Computed values

According to PBE, tetragonal ZrHfSrBaO6 [I-4, tetragonal] (remark: doubtful: the cell and its end members may not have kept one structure) has a mixing enthalpy with respect to I-42m BaSrHf2O6 and I-42m BaSrZr2O6 of 0.092 meV/atom.